According to TASK, Ge on Si's site near the interface of pseudomorphic Si0.5Ge0.5 on Si(001) (2.0 Å into Si from interface 1, 4-fold Si-coordinated site) (remark: one site in one model; shallow levels aren't counted) has an equilibrium defect charge state across the full band gap of Si<sub>0.5</sub>Ge<sub>0.5</sub> of 0.00 e.